Calculated properties

antifluorite Na2Se by mBJ (remark: doubtful) => harmonic mean of the directional hole effective masses 1.504 m₀
NaNbS2 (P63/mmc), -1.5% uniaxial strain along [0001] by PBEsol => harmonic mean of the directional hole effective masses 0.613 m₀
GaBPSb (P3m1), +3% biaxial strain in the (0001) plane by GLLB-SC => harmonic mean of the directional hole effective masses 0.223 m₀
Nowotny–Juza MgLiAs, P = 10 GPa by PBEsol => harmonic mean of the directional hole effective masses 0.310 m₀
zinc blende BeSe (F-43m), biaxial ε∥ = -1.5%, (001) plane by PBE => harmonic mean of the directional hole effective masses 0.354 m₀
InScN2 (P-4m2), biaxial ε∥ = -1%, (001) plane by PBE => harmonic mean of the directional hole effective masses 1.112 m₀, E_strained − E_unstrained 1.353 meV atom⁻¹, mean in-plane stress (negative in compression) -1.355 GPa
SnTiS4 (I-4), same cell size and shape as ZrSnS4 by AM05 => harmonic mean of the directional hole effective masses 1.199 m₀
c-BN by PW91 => harmonic mean of the directional hole effective masses 0.524 m₀
CaC2 (I4/mmm) by PBE (remark: doubtful) => harmonic mean of the directional hole effective masses 2.268 m₀
BiAgS2 (R-3m) by GLLB-SC => harmonic mean of the directional hole effective masses 0.293 m₀
zinc blende CuCl (F-43m) by LDA => harmonic mean of the directional hole effective masses 0.650 m₀; vs experiment: hole mass 2 m_e
GeSiC2 (P-6m2), -1% [1-100] uniaxial strain by PBE+D3 => harmonic mean of the directional hole effective masses 0.552 m₀, E_strained − E_unstrained 2.032 meV atom⁻¹, uniaxial stress (tension positive) -4.117 GPa
cubic diamond (C), biaxial ε∥ = +2%, (001) plane by PBEsol => harmonic mean of the directional hole effective masses 0.329 m₀, mean in-plane stress (negative in compression) 21.79 GPa; vs experiment: C (diamond, Fd-3m): hole mass 1.1 m_e (single crystal, effective mass from Hall data, natural p-type, Hall measurements)
Zn2MgSSe2 (I-4m2) by optB88-vdW => harmonic mean of the directional hole effective masses 0.374 m₀
ceria (CeO2) (Fm-3m), biaxial ε∥ = +0.75%, (001) plane by PBEsol (remark: doubtful) => harmonic mean of the directional hole effective masses 1.371 m₀
BaAlGeH (P3m1), -1% biaxial strain in the (0001) plane by PBE (remark: doubtful) => harmonic mean of the directional hole effective masses 0.491 m₀
delafossite RhCuO2 by vdW-DF-cx => harmonic mean of the directional hole effective masses 2.156 m₀
T2-Al2MgC2 (P-3m1), biaxial ε∥ = -1.6%, (11-20) plane by SCAN (remark: doubtful) => harmonic mean of the directional hole effective masses 0.612 m₀
zinc blende CdS (F-43m), -2.25% equibiaxial strain in (111), other strain components zero by PBE => harmonic mean of the directional hole effective masses 0.303 m₀, E_strained − E_unstrained 11.49 meV atom⁻¹, mean in-plane stress (negative in compression) -3.099 GPa; vs experiment: unstrained CdS (P63mc): hole mass 0.8 m_e (300 K)
HgBeS2 (R3m), +3.6% [0001] uniaxial strain, lateral dimensions fixed by PBE => harmonic mean of the directional hole effective masses 0.317 m₀
tetragonal rutile SnO2 by GLLB-SC => harmonic mean of the directional hole effective masses 1.754 m₀
Cd2MgSe3 (I-4m2) by PBE+D3(BJ) => harmonic mean of the directional hole effective masses 0.287 m₀
AlScN2 (R-3m), biaxial ε∥ = +1.6%, (0001) plane by GLLB-SC => harmonic mean of the directional hole effective masses 0.567 m₀
AlYN2 (P3m1) by PBE => harmonic mean of the directional hole effective masses 1.891 m₀